scalar-relativistic LDA predicts that the H + Ca system (two neutral atoms in free space) (vs. Ecm, classical scattering on the repulsive part of V(r), lowest state found) (remark: not checked against measurements) has a momentum-transport cross section for collisions at 100 eV of 0.828 Å², a momentum-transport cross section for collisions at 300 eV of 0.350 Å², a momentum-transport cross section for collisions at 1000 eV of 0.102 Å² and a momentum-transport cross section for collisions at 3000 eV of 0.0267 Å².

scalar-relativistic LDA predicts that the I + Ir system (two neutral atoms in free space) (vs. Ecm, classical scattering on the repulsive part of V(r), lowest state found) (remark: not checked against measurements) has a momentum-transport cross section for collisions at 100 eV of 5.63 Å², a momentum-transport cross section for collisions at 300 eV of 3.78 Å², a momentum-transport cross section for collisions at 1000 eV of 2.20 Å² and a momentum-transport cross section for collisions at 3000 eV of 1.24 Å².

scalar-relativistic PBE0 predicts that the Cr + Au system (two neutral atoms in free space) (vs. Ecm, classical scattering on the repulsive part of V(r), lowest state found) (remark: not checked against measurements) has a momentum-transport cross section for collisions at 100 eV of 4.39 Å², a momentum-transport cross section for collisions at 300 eV of 2.78 Å², a momentum-transport cross section for collisions at 1000 eV of 1.58 Å² and a momentum-transport cross section for collisions at 3000 eV of 0.869 Å².

scalar-relativistic r2SCAN predicts that the Mn + Co system (two neutral atoms in free space) (vs. Ecm, classical scattering on the repulsive part of V(r), lowest state found) (remark: not checked against measurements) has a momentum-transport cross section for collisions at 100 eV of 2.94 Å², a momentum-transport cross section for collisions at 300 eV of 1.85 Å², a momentum-transport cross section for collisions at 1000 eV of 1.02 Å² and a momentum-transport cross section for collisions at 3000 eV of 0.541 Å².

scalar-relativistic MP2 predicts that the Rb + Ta system (two neutral atoms in free space) (vs. Ecm, classical scattering on the repulsive part of V(r), lowest state found) (remark: not checked against measurements; less sure, as one determinant describes the pair poorly) has a momentum-transport cross section for collisions at 100 eV of 5.09 Å², a momentum-transport cross section for collisions at 300 eV of 3.23 Å² and a momentum-transport cross section for collisions at 1000 eV of 1.81 Å².

scalar-relativistic r2SCAN gives a free pair of neutral silver atoms (vs. Ecm, classical scattering on the repulsive part of V(r), lowest state found) (remark: not checked against measurements) a momentum-transport cross section for collisions at 100 eV of 5.25 Å², a momentum-transport cross section for collisions at 300 eV of 3.37 Å², a momentum-transport cross section for collisions at 1000 eV of 1.88 Å² and a momentum-transport cross section for collisions at 3000 eV of 1.04 Å².

scalar-relativistic r2SCAN gives an isolated pair of neutral S and K atoms (lowest electronic state found, classical scattering by the repulsive part of the potential, by centre-of-mass energy) (remark: not checked against measurements) a momentum-transport cross section for collisions at 100 eV of 3.40 Å², a momentum-transport cross section for collisions at 300 eV of 1.96 Å², a momentum-transport cross section for collisions at 1000 eV of 0.849 Å² and a momentum-transport cross section for collisions at 3000 eV of 0.367 Å².

scalar-relativistic Hartree-Fock predicts that an isolated pair of neutral Zn and Se atoms (lowest electronic state found, classical scattering by the repulsive part of the potential, by centre-of-mass energy) (remark: not checked against measurements) has a momentum-transport cross section for collisions at 100 eV of 3.70 Å², a momentum-transport cross section for collisions at 300 eV of 2.34 Å², a momentum-transport cross section for collisions at 1000 eV of 1.33 Å² and a momentum-transport cross section for collisions at 3000 eV of 0.679 Å².

scalar-relativistic CCSD(T) predicts that the Ca + Br system (two neutral atoms in free space) (vs. Ecm, classical scattering on the repulsive part of V(r), lowest state found) (remark: not checked against measurements; less sure, as one determinant describes the pair poorly) has a momentum-transport cross section for collisions at 100 eV of 4.28 Å², a momentum-transport cross section for collisions at 300 eV of 2.47 Å² and a momentum-transport cross section for collisions at 1000 eV of 1.19 Å².

scalar-relativistic r2SCAN predicts that the B + Xe system (two neutral atoms in free space) (vs. Ecm, classical scattering on the repulsive part of V(r), lowest state found) (remark: not checked against measurements) has a momentum-transport cross section for collisions at 100 eV of 3.10 Å², a momentum-transport cross section for collisions at 300 eV of 1.64 Å², a momentum-transport cross section for collisions at 1000 eV of 0.736 Å² and a momentum-transport cross section for collisions at 3000 eV of 0.306 Å².

scalar-relativistic ωB97M-V gives a free pair of neutral cobalt atoms (vs. Ecm, classical scattering on the repulsive part of V(r), lowest state found) (remark: not checked against measurements) a momentum-transport cross section for collisions at 100 eV of 3.05 Å², a momentum-transport cross section for collisions at 300 eV of 1.91 Å², a momentum-transport cross section for collisions at 1000 eV of 1.04 Å² and a momentum-transport cross section for collisions at 3000 eV of 0.558 Å².

scalar-relativistic LDA predicts that the Sb + Ir system (two neutral atoms in free space) (vs. Ecm, classical scattering on the repulsive part of V(r), lowest state found) (remark: not checked against measurements) has a momentum-transport cross section for collisions at 100 eV of 5.57 Å², a momentum-transport cross section for collisions at 300 eV of 3.72 Å², a momentum-transport cross section for collisions at 1000 eV of 2.15 Å² and a momentum-transport cross section for collisions at 3000 eV of 1.22 Å².

scalar-relativistic r2SCAN predicts that the Y + Hf system (two neutral atoms in free space) (vs. Ecm, classical scattering on the repulsive part of V(r), lowest state found) (remark: not checked against measurements) has a momentum-transport cross section for collisions at 100 eV of 4.97 Å², a momentum-transport cross section for collisions at 300 eV of 3.21 Å², a momentum-transport cross section for collisions at 1000 eV of 1.83 Å² and a momentum-transport cross section for collisions at 3000 eV of 1.02 Å².

scalar-relativistic LDA gives the K + Zr system (two neutral atoms in free space) (vs. Ecm, classical scattering on the repulsive part of V(r), lowest state found) (remark: not checked against measurements) a momentum-transport cross section for collisions at 100 eV of 4.20 Å², a momentum-transport cross section for collisions at 300 eV of 2.50 Å², a momentum-transport cross section for collisions at 1000 eV of 1.26 Å² and a momentum-transport cross section for collisions at 3000 eV of 0.604 Å².

scalar-relativistic MP2 gives the Kr + I system (two neutral atoms in free space) (vs. Ecm, classical scattering on the repulsive part of V(r), lowest state found) (remark: not checked against measurements) a momentum-transport cross section for collisions at 100 eV of 5.67 Å², a momentum-transport cross section for collisions at 300 eV of 3.43 Å², a momentum-transport cross section for collisions at 1000 eV of 1.85 Å² and a momentum-transport cross section for collisions at 3000 eV of 0.966 Å².

scalar-relativistic CCSD(T) predicts that the H + Li system (two neutral atoms in free space) (vs. Ecm, classical scattering on the repulsive part of V(r), lowest state found) (remark: not checked against measurements; less sure, as one determinant describes the pair poorly) has a momentum-transport cross section for collisions at 100 eV of 0.213 Å² and a momentum-transport cross section for collisions at 300 eV of 0.0567 Å².

scalar-relativistic Hartree-Fock predicts that the B + In system (two neutral atoms in free space) (vs. Ecm, classical scattering on the repulsive part of V(r), lowest state found) (remark: not checked against measurements) has a momentum-transport cross section for collisions at 100 eV of 2.60 Å², a momentum-transport cross section for collisions at 300 eV of 1.45 Å², a momentum-transport cross section for collisions at 1000 eV of 0.673 Å² and a momentum-transport cross section for collisions at 3000 eV of 0.286 Å².

scalar-relativistic LDA gives the V + Se system (two neutral atoms in free space) (vs. Ecm, classical scattering on the repulsive part of V(r), lowest state found) (remark: not checked against measurements) a momentum-transport cross section for collisions at 100 eV of 3.78 Å², a momentum-transport cross section for collisions at 300 eV of 2.33 Å², a momentum-transport cross section for collisions at 1000 eV of 1.18 Å² and a momentum-transport cross section for collisions at 3000 eV of 0.591 Å².

scalar-relativistic LDA gives the Ca + Pt system (two neutral atoms in free space) (vs. Ecm, classical scattering on the repulsive part of V(r), lowest state found) (remark: not checked against measurements) a momentum-transport cross section for collisions at 100 eV of 4.13 Å², a momentum-transport cross section for collisions at 300 eV of 2.67 Å², a momentum-transport cross section for collisions at 1000 eV of 1.51 Å² and a momentum-transport cross section for collisions at 3000 eV of 0.799 Å².

scalar-relativistic LDA predicts that the Mg + Ni system (two neutral atoms in free space) (vs. Ecm, classical scattering on the repulsive part of V(r), lowest state found) (remark: not checked against measurements) has a momentum-transport cross section for collisions at 100 eV of 2.73 Å², a momentum-transport cross section for collisions at 300 eV of 1.63 Å², a momentum-transport cross section for collisions at 1000 eV of 0.776 Å² and a momentum-transport cross section for collisions at 3000 eV of 0.357 Å².

scalar-relativistic ωB97M-V gives the F + Hg system (two neutral atoms in free space) (vs. Ecm, classical scattering on the repulsive part of V(r), lowest state found) (remark: not checked against measurements) a momentum-transport cross section for collisions at 100 eV of 3.37 Å², a momentum-transport cross section for collisions at 300 eV of 2.05 Å², a momentum-transport cross section for collisions at 1000 eV of 1.06 Å² and a momentum-transport cross section for collisions at 3000 eV of 0.519 Å².

scalar-relativistic PBE0 gives the Be + Rh system (two neutral atoms in free space) (vs. Ecm, classical scattering on the repulsive part of V(r), lowest state found) (remark: not checked against measurements) a momentum-transport cross section for collisions at 100 eV of 2.13 Å², a momentum-transport cross section for collisions at 300 eV of 1.19 Å², a momentum-transport cross section for collisions at 1000 eV of 0.537 Å² and a momentum-transport cross section for collisions at 3000 eV of 0.226 Å².

scalar-relativistic LDA gives an isolated pair of neutral F and Cl atoms (lowest electronic state found, classical scattering by the repulsive part of the potential, by centre-of-mass energy) (remark: not checked against measurements) a momentum-transport cross section for collisions at 100 eV of 2.04 Å², a momentum-transport cross section for collisions at 300 eV of 1.23 Å², a momentum-transport cross section for collisions at 1000 eV of 0.547 Å² and a momentum-transport cross section for collisions at 3000 eV of 0.218 Å².

scalar-relativistic LDA predicts that the Ti + Sb system (two neutral atoms in free space) (vs. Ecm, classical scattering on the repulsive part of V(r), lowest state found) (remark: not checked against measurements) has a momentum-transport cross section for collisions at 100 eV of 4.59 Å², a momentum-transport cross section for collisions at 300 eV of 2.79 Å², a momentum-transport cross section for collisions at 1000 eV of 1.44 Å² and a momentum-transport cross section for collisions at 3000 eV of 0.739 Å².